## the reaction CHCCHCC* → CCCHCC* + H* on Al/Ni-terminated NiAl(110)
r²SCAN+rVV10//rev-vdW-DF2 results
remark: not checked against measurements
reaction energy (each species adsorbed separately): 0.07 eV

## ferroelectric orthorhombic phase of ZrO2 with 12.5% Ce on cation sites, the dopants filling neighbouring cation layers perpendicular to [100] one after another, polar–spacer layer exchange pathway, uniform ferroelectric switching in a Zr28Ce4O64 supercell at zero stress
r2SCAN meta-GGA results
remark: not checked against measurements
switching barrier: 25.4 meV per formula unit
energy of the reversed state relative to the start, with the dopants left in place: -0.1 meV per formula unit
spontaneous polarization (half the charge switched along c): 47.6 μC/cm²

## reaction Hf(N(CH3)2)* → Hf* + N(CH3)2* on Si-terminated HfSi(210) (axes b < c < a)
RPBE//rev-vdW-DF2 results
remark: this method puts whole depositions too far uphill
reaction energy (each species adsorbed separately): 0.87 eV

## gas-phase reaction Sn(OMe)4 → SnH(OMe)3 + HCHO
ωB97M-V//PBE0-D3(BJ) results
remark: not checked against measurements
reaction enthalpy at 298 K: 99.4 kJ/mol
Gibbs energy of reaction at 298 K and 1 bar: 52 kJ/mol
Gibbs energy of reaction at 500 K and 1 bar: 17 kJ/mol
Gibbs energy of reaction at 700 K and 1 bar: -19 kJ/mol

## zinc interstitial in amorphous Al2SiO5, total charge +1, EF halfway between the band edges, sample mean over cells with the metal at each cell's lowest-energy site
DD-PBE0 on r²SCAN geometries results
remark: not checked against measurements; a learned potential made the glass
solution energy (against a free Zn atom): -0.27 eV

## non-crystalline InGaZnO4 formed by cooling at 3 kelvin per picosecond, O atom (neighbours Ga at 1.88 Å (which has 4 O), Ga at 1.88 Å (5 O), In at 2.07 Å (5 O); 3.93 Å from the defect) at an O vacancy (charge 0; the missing O was bonded to 2 In, 1 Ga and 1 Zn; nearest metals Zn at 1.5 Å, In at 1.9 Å, Ga at 2.1 Å, In at 3.0 Å and Ga at 3.6 Å)
r2SCAN meta-GGA results
remark: such values missed their lab check; a learned potential made the glass; includes a lasting rearrangement of the glass
quadrupole coupling C_Q of ¹⁷O: 5.45 MHz
field-gradient asymmetry η: 0.29

## CCHC(C)CHC/Ru(10-11)
r²SCAN+rVV10//rev-vdW-DF2 results
remark: the same calculation in rev-vdW-DF2 missed its lab check
formation energy (against CH4(g) and H2(g)): 5.83 eV

## a-Si:H with 10 at.% H (H12Si108 model), reaction Si-Si + HF → Si-F + H-Si of one molecule with one Si-Si bond, at one 2.43 Å bond picked for a low product, with the attacked Si bonded to 4 Si, and the leaving Si to 4 Si at angles of 62°, 91° and 119° to the bond
r²SCAN on r²SCAN+rVV10 geometries results
remark: barely checked against measurements; a learned potential made the glass; other bonds change too; some cells of the glass have a lower form; probably about 0.2 eV too low, to judge by coupled cluster on molecules; the highest of 2 saddles
transition-state energy (relative to the free gas and the empty glass): 0.37 eV